Simulation summary

We ran PBE0 on Ti2O3F2 [C2/c] and found that its theoretical band gap is 5.0 eV.